Formula; Space group; System; Functional; Remark; Result
Au2CuSn; R3m; Pd substituting for Au (10-fold site), 1 in 16; HSE06; -; DOS near EF (about ±0.4 eV) 0.258 states/eV per atom
Mg4Sr5Zn; P4/mmm; -; r2SCAN; -; DOS near EF (about ±0.4 eV) 0.817 states/eV per atom
GeInPd5; P4/mmm; zinc incorporated on the palladium sublattice (ZnPd) (12-fold site), site fraction 1/20; r2SCAN-L; -; DOS near EF (about ±0.4 eV) 0.241 states/eV per atom
Al4GdGe2Ni; R-3m; tin incorporated on the germanium sublattice (SnGe), site fraction 1/8; HSE06; -; "DOS near EF (about ±0.4 eV) 0.186 states/eV per atom; spin polarization near the Fermi level 5.20 %; net spin magnetic moment per cell 27.97 μ_B; maximum spin magnetic moment on a single atom 7.091 μ_B"
CGaV2 MAX phase; -; bismuth incorporated on the gallium sublattice (Bi_{Ga}), site fraction 1/8; r2SCAN; -; DOS near EF (about ±0.4 eV) 0.614 states/eV per atom
HfSiTa; P4/mbm; -; PBEsol; -; "DOS near EF (about ±0.4 eV) 0.507 states/eV per atom; G_VRH 124.7 GPa; modulus of elasticity (Hill average) 304.8 GPa; elastic stiffness constant C11 324.1 GPa; elastic stiffness constant C12 124.8 GPa; elastic stiffness constant C13 109.3 GPa"
NSi3Zr5; P63/mcm; hafnium incorporated on the zirconium sublattice (HfZr) (8-fold site), site fraction 1/20; AM05; -; DOS near EF (about ±0.4 eV) 0.447 states/eV per atom
AsPd8Zn2; Immm; neutral zinc vacancy defect (VZn), 33 atoms per supercell; r2SCAN; -; DOS near EF (about ±0.4 eV) 0.528 states/eV per atom
GaPtRh2Sc4; R-3m; neutral gallium vacancy defect (VGa), 32 atoms per supercell; SG4; -; DOS near EF (about ±0.4 eV) 0.571 states/eV per atom
AlMoRh2; P4/mmm; neutral molybdenum vacancy defect (VMo), 32 atoms per supercell; PBEsol+U; -; DOS near EF (about ±0.4 eV) 0.476 states/eV per atom
NbS5V; P21/m; tungsten incorporated on the vanadium sublattice (W_{V}), site fraction 1/4; r2SCAN; -; "DOS near EF (about ±0.4 eV) 0.244 states/eV per atom; spin polarization near the Fermi level 18.69 %; net spin magnetic moment per cell 2.405 μ_B; maximum spin magnetic moment on a single atom 1.442 μ_B"
Al2Fe3Ga; P4/mmm; cobalt incorporated on the iron sublattice (CoFe) (14-fold site), site fraction 1/12; r2SCAN; doubtful; "DOS near EF (about ±0.4 eV) 0.779 states/eV per atom; net spin magnetic moment per cell 10.28 μ_B; maximum spin magnetic moment on a single atom 2.131 μ_B"